Calculated properties

We ran HSE06 on r²SCAN geometries on a Ga atom (bonded to 5 O; 3.26 Å from the defect) at interstitial H (charge -1; as H on metal; nearest metals Ga at 1.6 Å, Zn at 1.8 Å, Ga at 3.1 Å, In at 3.2 Å and Ga at 3.3 Å) in In-Ga-Zn oxide (amorphous, 1:3:2 metal atomic ratio) (remark: such values missed their lab check; a learned potential made the glass; usually not the lowest form at this charge; the sign means little, as η is near 1) and found that its ⁷¹Ga quadrupole coupling constant (C_Q) is -19.7 MHz. We ran r²SCAN+rVV10 on the reaction Hf(CF3COO)3* + Cl* + CF3COOH(g) → Hf(CF3COO)4* + HCl(g) at a top Hf atom (originally bonded to 4 O and 3 Cl) on chlorinated m-HfO₂(1̄11) with 9.2 Cl/nm² (1.31 nm² cell) (remark: not checked against measurements; includes the strain of a crowded layer; may include a rearrangement of the surface) and found that its ligand-uptake reaction energy is -0.19 eV. When the band of the C-C stretch of CH bonded to two C and Ru (mixed with the bend of CH bonded to two C and Ru; 3 modes per cell) at the reacting site before the step O-H* + O-Ru(EtCp)* → (O)2Ru* + EtCpH (earlier: Ru(EtCp)(dmpd) binds at O-H and loses dmpd as Hdmpd; dmpd = 2,4-dimethylpentadienyl) on amorphous SiO2 with 4.1 OH per nm² (1.5 nm² cell) is calculated with DFT-PBEsol (remark: not checked against measurements; one small patch, and a learned potential made the glass), the absolute IR intensity A per cell (E-field perpendicular to the surface) is 1.8 km/mol. When the reaction O-H* + O-ZnEt* → (O)2Zn* + C2H6 (later ligand exchange; following O-H* + ZnEt2 → O-ZnEt* + C2H6; the grafted Zn is bonded to one O and one OH of the surface) on hydroxylated (110) face of rutile SnO₂ with 4.7 terminal OH and 4.7 bridging OH per nm² (1.29 nm² cell) is calculated with transition-state theory on r²SCAN+rVV10 (remark: this method missed its lab check on barriers; sensitive to the slab's thickness), the log10(k/s⁻¹) at 100 °C is 3.8, the log10(k/s⁻¹) at 200 °C is 5.6, the log10(k/s⁻¹) at 300 °C is 6.8 and the log10(k/s⁻¹) at 400 °C is 7.6. We ran ωB97M-V//r²SCAN+rVV10 on the reaction Ca* + 2 HCl(g) + pyridine(g) → Ca vacancy holding 2 H + CaCl2(py)(g) (py = pyridine) at a top Ca atom (originally bonded to 5 O) on bare CaO(100) (1.37 nm² cell) (remark: not checked against measurements) and found that its net reaction energy per atom removed is -1.08 eV. When Pt in an interstitial position in 4H-silicon carbide (#186) (4H polytype, charge +1, spin 1/2, about C1 symmetry, nucleus: Pt with 3 C at 1.93 to 2.18 Å and 4 Si at 2.14 to 2.53 Å, part of the defect, 1.93 Å from the atom with the most spin) is calculated with hybrid DFT (HSE06), the Voronoi spin population of the atom is 0.155 electrons, the s-orbital spin population in the atom's PAW sphere is -0.001 electrons, the N_p↑ − N_p↓ in the atom's PAW sphere is 0.002 electrons and the d-orbital spin population in the atom's PAW sphere is 0.152 electrons. We ran DFT (r2SCAN) on an O atom (bonded to 3 In and 1 Ga; 3.07 Å from the defect) at an O vacancy holding two H (charge 0; as two H on metals; the missing O was bonded to 3 Ga; nearest metals Ga at 2.0 Å, Ga at 2.1 Å, Ga at 2.5 Å, Ga at 3.4 Å and In at 3.5 Å) in amorphous oxide of In and Ga in the atomic ratio 1:5 (remark: not checked against measurements; a learned potential made the glass; with the core hole its sign may differ) and found that its initial-state contribution to the O 1s binding energy shift from the average over O atoms in the defect-free film is 0.73 eV and its initial-state contribution to the O 1s binding energy shift, referenced to the same atom with no defect present is -0.21 eV. When the aqueous cleavage of the Al-O bond of AlCl2(H2O)-OAl(OH)2(H2O) (a cluster model of Al2O3) by OH⁻ (3 further explicit waters, etchant at 1 mol/L, hydrolysis) is calculated with ωB97M-V/SMD//B3LYP-D4 (remark: this method missed its lab check; the metal has fewer neighbors than in many solids, so may react far more easily than its film; the metal may hold too few waters; ωB97M-V's barriers on metals are below measured ones; forms with a further bridge, which can be much lower, were left out), the Δ‡G at 25 °C (greatest increase from the reactants or any preceding local minimum) is 29.9 kJ/mol and the log10(k_Eyring/s⁻¹) per bond at 25 °C with 1 mol/L etchant is 7.6. When a Cl-for-O substitution in monoclinic zirconium dioxide (on the O site with 3 Zr neighbours at a mean 2.09 Å, net spin 1 μB at charge +2 and 0 μB at charge +1) is calculated with hybrid DFT (HSE06) (remark: one charge is never the lowest (negative U); such energies were too low in their lab check), the vertical luminescence energy for conduction-band electron capture, initial defect charge +2 is 3.46 eV. When the gas-phase protolysis Pt(acac)2 + H2O2 → Pt(acac)(OOH) + Hacac (Hacac: acetylacetone (enol), acac: acetylacetonate) is calculated with r²SCAN-D4//ωB97X-D3(BJ) (remark: the same calculation in ωB97M-V missed its lab check on activation energies; the saddle lies below the separated products; part of the path wasn't followed, so the barrier may be higher; a far lower saddle may exist), the enthalpy of activation at 298 K (singlet pathway, from separated reactants) is 23.4 kJ/mol. When a normal As–As bond plus one extra O atom near the interface of Al₂O₃ with As-terminated In₀.₅Ga₀.₅As(001) (1.2 Å into the In0.5Ga0.5As from interface 1, the upper As-terminated (001) face of In0.5Ga0.5As against Al2O3) is calculated with hybrid DFT (HSE06) (remark: one site in one model), the total spin magnetic moment (q = +1) is 1 Bohr magnetons, the shortest bond distance from the O atom, to a neighbouring Al, charge state +1 is 1.740 Å, the atomic charge of O in the intrinsic atomic orbital basis, charge state +1 is -0.85 e and the highest Hirshfeld atomic spin density, on As, q = +1 is 0.57 Bohr magnetons. We ran harmonic transition-state theory on rev-vdW-DF2 on the decomposition of AlI₃* to AlI₂* + I* over aluminum-terminated Al₃Ti(110) with preadsorbed fluorine (15.0 atoms/nm²) (1.4 nm² cell) (remark: this method missed its lab check on clean surfaces' barriers; the surface itself rearranges; it may split as it lands; the layer has a lower arrangement that the search missed; the layer rearranges into a higher form than its reference, and a lower one may exist; may include a further rebuilding of the surface; only an estimate, as no saddle converged; may be too fast, as any rise to the separated fragments isn't counted) and found that its decadic logarithm of the forward rate coefficient in s⁻¹ at 200 °C is -1.5, its decadic logarithm of the forward rate coefficient in s⁻¹ at 300 °C is 0.9 and its decadic logarithm of the forward rate coefficient in s⁻¹ at 400 °C is 2.6. We ran r²SCAN+rVV10 on a surface Si atom (bonded to Si and 2 Ge, and to Ga of the adsorbate; level with the adsorbate-free surface's top heavy atom) beside the adsorbed product of the step Si-H* + GaMe3 → Si-GaMe2* + CH4 on hydrogen-passivated Si₀.₅Ge₀.₅(100)-2×1 surface (one H on each dimer atom) (coverage 0.82 per nm²) (remark: one random arrangement of the alloy; the product may have lower forms) and found that its Si-Si bond distance is 2.36 Å, its d_min(Si–Ge) is 2.41 Å, its distance from Si to its farthest bonded Ge neighbor is 2.46 Å and its r(Si_surf–Ga_ads) is 2.40 Å. When an ordered monolayer of the alcohol C8H18O (R-OH → RO* + H*, R = octyl, H* on a surface anion) on uncoated GaN(101̄0) substrate (4.06 molecules per nm², 2 per cell) is calculated with rev-vdW-DF2 (remark: this kind of calculation missed its lab check; such changes were mostly too negative), the work function shift relative to the uncoated surface, from the vacuum potential step in the absence of band bending is -0.33 eV. When the etch step *AlF + HCl(g) → *AlF-Cl + H (on 1 N), where Cl is shared with Al (HCl splitting its H-Cl bond) on F-covered AlN(0001), 3 F per 4 top-layer Al (at a site with one Al that starts bonded to F at 1.67, N at 1.91, N at 1.93 and N at 1.93 Å, 1.00 nm² cell) is calculated with rev-vdW-DF2//r²SCAN+rVV10 (remark: not checked against measurements; other bonds change too; the polar slab has an unscreened field; the product isn't quite the equation's), the product energy relative to the separated reactants is -0.56 eV. When N₂O* → N₂* + O* on Ru(0001) with 3.1 Me-amd per nm² (1.59 nm² cell, Me-amd: N,N'-dimethylacetamidinate) is calculated with harmonic transition-state theory on r²SCAN+rVV10//rev-vdW-DF2 (remark: the same calculation in rev-vdW-DF2 missed its lab check on clean surfaces' barriers; the saddle has no imaginary mode on a rigid slab; the saddle is mainly another motion than the bond's breaking), the decadic logarithm of the forward rate coefficient in s⁻¹ at 200 °C is 10.2, the decadic logarithm of the forward rate coefficient in s⁻¹ at 300 °C is 10.7, the decadic logarithm of the forward rate coefficient in s⁻¹ at 400 °C is 11.0, the 300 °C reverse rate constant per site at unit coverages, log10(k/s⁻¹) is -15.4 and the log10 of the reactive sticking probability at 300 °C, assuming no blocking by the layer is 0.0. We ran HSE06-D3(BJ)//r²SCAN+rVV10 on the reaction Ga(C2H5)2* → GaH(C2H5)* + C2H4(g) (β-hydride elimination; the group's β H atom goes to the Ga atom that bore the alkyl) at the two atoms of one dimer (Ge-Ga(C2H5)2 and Ge-H) on otherwise H-terminated Ge(001)-(2×1) (2.56 nm² cell) (remark: not checked against measurements) and found that its activation energy is 1.50 eV, its backward barrier from the adsorbed products is 0.50 eV and its overall activation energy, largest rise from any state to a later one, with desorption included is 1.61 eV. When the aqueous-phase ligand exchange [Pb(C₃H₂O₄)(H₂O)₃] + C₃H₂O₄²⁻ → [Pb(C₃H₂O₄)₂(H₂O)]²⁻ + 2 H₂O (ligand, in any protonation state: malonate) is calculated with PBE0-D3(BJ)/SMD//B3LYP-D4 with 12 explicit outer waters (remark: the same calculation in ωB97M-V/SMD missed its lab check; the method's mean absolute error on like measurements is 3.3 log units), the log K for binding at 25 °C is -0.1. When an O atom (bonded to 3 Zn; 3.81 Å from the defect) at an O vacancy holding two H (charge +2; as one H on metal and a hydroxyl; the missing O was bonded to 2 Ga and 1 Zn; nearest metals Ga at 1.8 Å, Zn at 2.2 Å, Ga at 2.9 Å, Zn at 3.1 Å and Ga at 3.2 Å) in amorphous oxide of Ga and Zn in the atomic ratio 1:1 is calculated with LAK on r²SCAN geometries (remark: such values missed their lab check; a learned potential made the glass), the ¹⁷O quadrupole coupling C_Q (eQV_zz/h) is 3.02 MHz. We ran PBEsol on rescaled r²SCAN geometries on one hydrogen atom introduced into the amorphous Ti₄₇N₃₃O₂₀ structure (in one cell, at the most stable site, with nearby atoms Ti 1.84, Ti 1.92, Ti 1.95, Ti 2.19 Å away, without zero-point energy) (remark: not checked against measurements; a learned potential made the glass) and found that its solution energy per atom at the most stable site relative to H₂ gas is -0.59 eV. When an O atom (bonded to 1 In and 2 Ga; 3.00 Å from the defect) at an O vacancy holding one H (charge +1; as H on metal; the missing O was bonded to 1 In and 2 Ga; nearest metals Ga at 1.6 Å, In at 2.2 Å, Ga at 2.8 Å, In at 3.4 Å and Ga at 3.6 Å) in amorphous oxide of In and Ga in the atomic ratio 1:1 is calculated with DFT (r2SCAN) (remark: not checked against measurements; a learned potential made the glass; includes a lasting rearrangement of the glass; without the cell's charged background, about 0.2 eV higher per unit of positive charge; with the core hole its sign may differ), the initial-state contribution to the O 1s binding energy shift from the average over O atoms in the defect-free film is -0.03 eV and the initial-state contribution to the O 1s binding energy shift, referenced to the same atom with no defect present is 0.05 eV. We ran rev-vdW-DF2 on an ordered monolayer of the carboxylic acid C19H38O2 (R-COOH → RCOO* + H*, R = octadecyl, H* on a surface anion) on bare (11̄02)-oriented α-Al₂O₃ substrate (remark: not checked against measurements; a small difference, which magnifies errors) and found that its differential reaction energy per molecule from 2.74 to 4.11 molecules/nm² (negative = favorable) is -4.9 eV. When CHCHCHC(ads) on Ir(100) is calculated with RPBE//rev-vdW-DF2 (remark: the same calculation in rev-vdW-DF2 missed its lab check), the E_f (vs. CH₄(g), H₂(g)) is 4.61 eV. We ran rev-vdW-DF2 on the reaction TaH(NH2)Cp2* → Ta(NH2)Cp2* + H* on N-terminated ε-TaN(10-11) (remark: this method puts whole depositions too far uphill; an adsorbate's ring lies on the surface, and has nearly left its metal) and found that its surface reaction energy ΔE, each adsorbate in its own cell is -0.54 eV.